Formula; Space group; Method; Result
PbHf3O8; P-4m2; a calculation of effective masses (r²SCAN on HSE06's structure, without spin-orbit coupling); "electron density-of-states effective mass 0.69 m₀; hole density-of-states effective mass 3.39 m₀; avg. mh* 2.36 m₀; smallest splitting between the lowest and next conduction bands near the conduction band minimum 2.75 eV; lightest principal electron mass 0.49 m₀; largest principal value of the conduction-band effective mass tensor 1.84 m₀"
beta-SrBr2; Fm-3m; r2SCAN; "electron density-of-states effective mass 0.33 m₀; hole density-of-states effective mass 3.17 m₀; smallest splitting between the lowest and next conduction bands near the conduction band minimum 0.77 eV; lightest principal electron mass 0.34 m₀; largest principal value of the conduction-band effective mass tensor 0.34 m₀; absolute CBM offset between spin channels 0.00 eV"
Zn5BeSe4Br4; P-42m; a calculation of effective masses (r²SCAN on HSE06's structure, without spin-orbit coupling); "electron density-of-states effective mass 0.28 m₀; hole density-of-states effective mass 4.69 m₀; avg. mh* 1.47 m₀; smallest splitting between the lowest and next conduction bands near the conduction band minimum 0.90 eV; lightest principal electron mass 0.24 m₀; largest principal value of the conduction-band effective mass tensor 0.38 m₀"
Ca2As2O7; Imma; a calculation of effective masses (r²SCAN on HSE06's structure, without spin-orbit coupling); "electron density-of-states effective mass 0.35 m₀; hole density-of-states effective mass 3.34 m₀; avg. mh* 2.01 m₀; smallest splitting between the lowest and next conduction bands near the conduction band minimum 3.27 eV; lightest principal electron mass 0.31 m₀; largest principal value of the conduction-band effective mass tensor 0.38 m₀"
TlAgAlOF5; Imma; r²SCAN+rVV10; "electron density-of-states effective mass 0.77 m₀; hole density-of-states effective mass 4.81 m₀; smallest splitting between the lowest and next conduction bands near the conduction band minimum 2.78 eV; lightest principal electron mass 0.49 m₀; largest principal value of the conduction-band effective mass tensor 1.10 m₀; absolute CBM offset between spin channels 0.00 eV"
NiO2; Fd-3m; r²SCAN+U+rVV10, without spin-orbit coupling, at 300 K; "electron density-of-states effective mass 2.99 m₀; hole density-of-states effective mass 34.83 m₀"
Sn4Ge4SeS7; P21; r2SCAN; "electron density-of-states effective mass 0.64 m₀; hole density-of-states effective mass 0.91 m₀; smallest splitting between the lowest and next conduction bands near the conduction band minimum 0.01 eV; lightest principal electron mass 0.12 m₀; largest principal value of the conduction-band effective mass tensor 0.99 m₀; splitting between the lowest and next conduction bands at the conduction band minimum 0.36 eV"